Calculated properties

| crystal | space group | case | functional | remark | result |
|---|---|---|---|---|---|
| cubic BeSc3PS4 | P-43m, #215 | - | PBE | - | harmonic mean of the directional hole effective masses 1.131 m₀; GH 33.81 GPa; modulus of elasticity (Hill average) 89.03 GPa; C11 108.2 GPa; C12 67.16 GPa |
| trigonal ordered Mg0.5Zn0.5S0.75Se0.25 | P3m1, #156 | +2.4% biaxial strain in the (10-10) plane | revPBE+SOC | - | harmonic mean of the directional hole effective masses 0.582 m₀ |
| orthorhombic PTaF8 | Cmmm, #65 | at 1.5 GPa | LDA | doubtful | harmonic mean of the directional hole effective masses 1.626 m₀ |
| fluorite-type strontium dichloride | - | -1% biaxial strain in the (001) plane | r2SCAN+D3(BJ)-ATM | - | harmonic mean of the directional hole effective masses 1.039 m₀; ΔE vs. the undeformed cell 1.530 meV per atom; direction-averaged in-plane stress σip (positive for tension) -0.884 GPa |
| orthorhombic calcium dibromide | - | - | PBE | doubtful | harmonic mean of the directional hole effective masses 0.907 m₀ |
| RbO4Cl | F-43m | -1.2% biaxial strain in the (001) plane | PBE | doubtful | harmonic mean of the directional hole effective masses 3.255 m₀ |
| trigonal ordered Cd0.5Zn0.5Se | P3m1, #156 | - | PBEsol | - | harmonic mean of the directional hole effective masses 0.234 m₀ |
| monoclinic ordered Pb4CdS2.5Te2.5 | Cm, #8 | - | r2SCAN | doubtful | harmonic mean of the directional hole effective masses 0.506 m₀ |
| monoclinic ordered Ba0.5Sr0.5TiO3 | Cm, #8 | - | LAK | doubtful | harmonic mean of the directional hole effective masses 1.196 m₀ |
| hexagonal indium scandium oxide (InScO3) | P63/mmc, #194 | - | LDA | doubtful | harmonic mean of the directional hole effective masses 0.678 m₀ |
| Hf3ZrO8 | P-4m2 | - | LDA | doubtful | harmonic mean of the directional hole effective masses 1.166 m₀ |
| LaTaO4 | P-4m2 | - | PBE | - | harmonic mean of the directional hole effective masses 8.479 m₀ |
| trigonal ordered In0.5Sc0.5N | P3m1, #156 | - | PW91 | doubtful | harmonic mean of the directional hole effective masses 0.582 m₀ |
| CaCrO4 | I41/amd | +0.75% biaxial strain in the (001) plane | revPBE | doubtful | harmonic mean of the directional hole effective masses 5.601 m₀ |
| TiSi2O6 | C222 | - | PBEsol | - | harmonic mean of the directional hole effective masses 2.094 m₀ |
| monoclinic cadmium aluminum oxide (CdAl4O7) | C2/c, #15 | -1.2% uniaxial strain along [100] | rSCAN | doubtful | harmonic mean of the directional hole effective masses 1.702 m₀ |
| orthorhombic ordered Ba0.5Sr0.5Hf0.5Ti0.5O3 | Pmmm, #47 | +0.75% uniaxial strain along [001] | PBEsol | doubtful | harmonic mean of the directional hole effective masses 1.242 m₀ |
| monoclinic ordered Zr0.5Ti0.5O2 | P2/c, #13 | -1% biaxial strain in the (010) plane | r2SCAN | doubtful | harmonic mean of the directional hole effective masses 1.662 m₀ |
| YScSi2O7 | C2 | +1.6% biaxial strain in the (100) plane | PBEsol | doubtful | harmonic mean of the directional hole effective masses 3.087 m₀ |
| monoclinic indium gallium aluminum phosphide (InGaAlP3) | Cm, #8 | -3% uniaxial strain along [010] | RPBE | - | harmonic mean of the directional hole effective masses 0.264 m₀ |
| monoclinic copper indium scandium oxide (Cu2InScO4) | C2/m, #12 | on the lattice of Cu2InAlO4 | AM05+U | doubtful | harmonic mean of the directional hole effective masses 2.586 m₀ |
| tetragonal magnesium monoxide | P42/mnm, #136 | - | LAK | - | harmonic mean of the directional hole effective masses 2.048 m₀ |
| monoclinic tin platinum sulfide (SnPtS4) | P2/m, #10 | - | optB86b-vdW | - | harmonic mean of the directional hole effective masses 0.487 m₀ |
| trigonal ScGe2SbTe5 | P3m1, #156 | +3% biaxial strain in the (0001) plane, other dimensions held | rev-vdW-DF2 | - | harmonic mean of the directional hole effective masses 0.213 m₀; ΔE vs. the undeformed cell 15.13 meV per atom; direction-averaged in-plane stress σip (positive for tension) 2.638 GPa |
| orthorhombic zirconium disulphide | Pca21, #29 | - | r2SCAN | - | harmonic mean of the directional hole effective masses 0.436 m₀ |
| Ge2SiN4 | Cc | - | LDA | doubtful | harmonic mean of the directional hole effective masses 1.286 m₀ |
| rhombohedral gallium aluminum nitride (Ga5AlN6) | R3, #146 | -1.6% uniaxial strain along [0001] | PBE | - | harmonic mean of the directional hole effective masses 0.451 m₀; ΔE vs. the undeformed cell 3.141 meV per atom; uniaxial normal stress (compression negative) -5.304 GPa |
| trigonal potassium platinum carbide (K2PtC2) | P-3m1, #164 | - | PBEsol | doubtful | harmonic mean of the directional hole effective masses 0.459 m₀ |
| monoclinic indium gallium aluminum nitride (InGaAlN3) | Cm, #8 | - | PBEsol | doubtful | harmonic mean of the directional hole effective masses 0.493 m₀ |
| bismuth sulphide | - | atomically thin sheet | GLLB-SC | - | harmonic mean of the directional hole effective masses 1.099 m₀ |
| HgZn7Se4S4 | Pm | - | PBEsol | - | harmonic mean of the directional hole effective masses 0.331 m₀ |
| orthorhombic Pb2Cd3S4Se | Imm2, #44 | on the lattice of Pb2Zn3S4Se | PBEsol | - | harmonic mean of the directional hole effective masses 0.684 m₀ |